Cu [Fm3̄m], free-standing (100) slab, 0.72 nm thick,, 4 atomic layers, with 7.8 F atoms/nm² adsorbed in an ordered layer on the top face / PBEsol on rescaled r2SCAN geometries (remark: this method missed its lab check on elements' work functions) / mean work function φ (upper and lower surfaces) 5.62 eV
pseudomorphic Zr on TiN(111) with 1 ML O in place of the next N layer, 1 monolayer / r2SCAN+rVV10 (remark: an idealized termination) / work function, φ 4.22 eV / nearest-neighbor distance from the first layer to substrate O 2.34 Å / first-layer Bader charge per atom 0.68 e / absolute Hirshfeld spin moment per atom of the top layer 0.89 Bohr magnetons / surface-layer d-band centre with respect to the Fermi level 1.44 eV
MeCp/Ir(211) adlayer, 1.82 nm² cell / rev-vdW-DF2 / eΦ at an adsorbate coverage of 2.2 per nm² 3.85 eV / mean atoms-in-molecules (Bader) net charge per adsorbate at 2.2 per square nanometre -0.20 e / eΦ at an adsorbate coverage of 2.7 per nm² 3.67 eV / mean atoms-in-molecules (Bader) net charge per adsorbate at 2.7 per square nanometre -0.23 e / eΦ at an adsorbate coverage of 3.3 per nm² 3.65 eV / mean atoms-in-molecules (Bader) net charge per adsorbate at 3.3 per square nanometre -0.27 e
CH₃C on Al₃Sc(111) with mixed Al/Sc termination, 1.16 nm² cell / rev-vdW-DF2 / eΦ at an adsorbate coverage of 0.9 per nm² 4.29 eV / mean atoms-in-molecules (Bader) net charge per adsorbate at 0.9 per square nanometre -1.79 e / eΦ at an adsorbate coverage of 2.6 per nm² 4.09 eV / mean atoms-in-molecules (Bader) net charge per adsorbate at 2.6 per square nanometre -1.89 e / eΦ at an adsorbate coverage of 3.4 per nm² 3.81 eV / mean atoms-in-molecules (Bader) net charge per adsorbate at 3.4 per square nanometre -2.04 e
clean (110) facet of Mo, inhibitor layer of trimethoxy(propyl)silane (bound by Si(nPr)(OMe)3 → SiC5H13O2* + CH2O* + ½ H2), 1.54 nm² cell, 0.7 molecules per nm² / r2SCAN+rVV10 (remark: the first product reacted further) / vacuum level relative to the Fermi level, E_vac − E_F 3.80 eV
WSi₂ [I4/mmm], unsupported Ø 1.26 nm nanowire with [100] axial orientation, made, 30 atoms per repeat, as W10Si20 / PBEsol on rescaled r2SCAN geometries (remark: this method missed its lab check on elements' work functions) / electron work function 4.66 eV
TiN [Fm3̄m], free-standing (100) slab, 2.96 nm thick,, 14 atomic layers / PBEsol on rescaled r2SCAN geometries (remark: this method missed its lab check on elements' work functions) / electron work function 2.97 eV
atomic P adsorbed on Si-terminated RhSi(011) (MnP structure type, axes b < a < c), 1.58 nm² cell / rev-vdW-DF2 (remark: at best metastable in rev-vdW-DF2; lies above a mixture of thinner and denser layers in rev-vdW-DF2) / eΦ at an adsorbate coverage of 15.8 per nm² 4.79 eV / mean atoms-in-molecules (Bader) net charge per adsorbate at 15.8 per square nanometre -0.11 e